Compound; Space group; Method; Strongest infrared line [cm-1]; Strongest infrared line's intensity [km/mol]; Total infrared intensity [km/mol]; Highest polar longitudinal frequency [cm-1]
Sc2SeS2; Immm; r²SCAN; 274; 1548; 4013; 414
Cs2SnAs2; Ibam; r2SCAN+rVV10 and r2SCAN; 184; 430; 704; 231
calcium vanadium oxide (Ca2VO4); P21/c; r2SCAN+U and HSE06; 667; 713; 5782; 895
CoFeP4O12; C2/c; r2SCAN+U and HSE06; 997; 2617; 13106; 1365
Mg2Pt3O8; R-3m; r²SCAN; 579; 2660; 6937; 675
lithium strontium antimonide (LiSrSb); Pnma; r2SCAN+rVV10 and r2SCAN; 121; 131; 740; 349
AlSiP; R3m; r²SCAN; 437; 447; 1035; 504
BaCdSbF; P4/nmm; r2SCAN+rVV10 and r2SCAN; 235; 369; 1198; 309
ilmenite-type MgMnO3; -; r2SCAN+U and HSE06; 504; 2395; 4135; 746
half-Heusler TiIrSb; -; r²SCAN; 229; 654; 1220; 264
Ba3Si2As4; C2/c; r2SCAN+rVV10 and r2SCAN; 341; 893; 2795; 447
zinc chromium nitride (Zn3CrN4); Pmn21; r²SCAN; 737; 2783; 10133; 864
BaAl2Te2Se2; Cccm; r2SCAN+rVV10 and r2SCAN; 302; 511; 1925; 381
Zn3O(SO4)2; P21/m; r²SCAN; 1198; 1351; 8903; 1301
Lu2GeO5; C2/c; r²SCAN; 549; 671; 5416; 863
strontium calcium platinum oxide (Sr7CaPt2O12); R32; r²SCAN; 473; 2912; 12403; 597
lithium iron bromide (Li2FeBr4); Cmmm; r2SCAN+U and HSE06; 195; 474; 1726; 318
strontium indium phosphide (Sr5In2P6); Pbam; r2SCAN+rVV10 and r2SCAN; 206; 975; 5645; 317
Th3As4; I-43d; r2SCAN+rVV10 and r2SCAN; 158; 2128; 3362; 202
rubidium nickel oxide (Rb3NiO2); P42/mnm; r2SCAN+rVV10 and HSE06; 674; 982; 1601; 715
Sr2CuO2Cl; R-3m; r²SCAN; 356; 863; 1794; 694
Yb2O2(CN2); P-3m1; r2SCAN and HSE06; 2126; 4233; 7831; 2246
alpha-Zn3V2O8; -; r²SCAN; 805; 2313; 10831; 929
RhSnSbO6; P42nm; r²SCAN; 517; 1854; 6333; 758